| Formula | Space group | System | Theory | Remark | Result |
|---|---|---|---|---|---|
| V2B | I4/mcm | - | OFR2 | - | formation energy -0.59 eV per atom |
| Hf2 Pd9 Pt3 Sc2 | Cm | - | r2SCAN | - | density of states within about 0.4 eV of the Fermi level 0.463 states/eV per atom; energy relative to the I4/mmm order 1.901 meV/atom |
| C16H10HgN4O2 | P-1 | at 3 GPa | r2SCAN+D3(BJ) | - | hole mass (harmonic mean over directions) 1.322 m_e |
| CdZn3S4 | P-4m2 | - | PBEsol | - | volume 20.5 Å³ per atom |
| Pt1 S6 Sn1 Zr1 | P3m1 | (0001) in-plane biaxial strain of +1%, no out-of-plane cell relaxation | rev-vdW-DF2 | - | electron effective mass 0.54 electron masses |
| Hg1 Mg2 S1 Se3 Zn1 | Pm | at 2 GPa | HSEsol | - | computed smallest direct gap 1.831 eV |
| C1 Ca1 Ru1 | P4/nmm | at 4.5 GPa | LDA | - | density of states within about 0.2 eV of the Fermi level 0.490 states/eV per atom |
| Ni4 Pt5 Ti1 | P4/mmm | - | r2SCAN | doubtful | magnetic moment 0.51 μB per atom |
| Se1 Sn2 Te2 | Cmc2₁ | using the Ge₂Te₂Se cell parameters | vdW-DF2 | - | density of states within about 0.2 eV of the Fermi level 0.380 states/eV per atom |
| N5 Sc4 Zr1 | I4/m | (100) plane strained biaxially by -0.5% | HSE06 | - | density of states within about 0.2 eV of the Fermi level 0.122 states/eV per atom; energy relative to the unstrained cell 0.939 meV/atom; mean in-plane stress, positive in tension -2.664 GPa |
| C5 Nb1 Ta4 | I4/m | - | r2SCAN | - | volume 11.1 Å³ per atom |
| Au2 Cu9 Ni3 Pt1 | Cm | - | PET-OMat-S (machine-learned potential) | - | bulk modulus 157 GPa |
| omega-WB₂ | - | - | r2SCAN | - | density of states within about 0.4 eV of the Fermi level 0.259 states/eV per atom; shear modulus (Hill average) 233.8 GPa; Young's modulus (Hill average) 569.5 GPa; elastic constant C11 614.5 GPa; elastic constant C12 153.5 GPa; elastic constant C13 200.9 GPa |
| ZnInGaSe3Te | P1 | -2.4% uniaxial strain along [100] | HSE06 | - | longest distance from Se to its first shell of neighbours 2.612 Å; mean transverse strain 0.776 % |
| In3P2As | P-4m2 | P-4m2 order with 22% unlike pairs | HSE06 | - | computed band gap 1.01 eV |
| C1 Cs1 N1 | Pmmn | - | LDA | without LO-TO splitting | highest zone-center phonon 2116 cm⁻¹ |